Simulation summary

compound; symmetry; case; functional; γ_surf [J/m²]
Ba2LaSF5; P4/nmm; (103) surface; r2SCAN; 0.5
Hf2ReZn; Fm-3m, #225; (111)-oriented surface; PBEsol; 2.1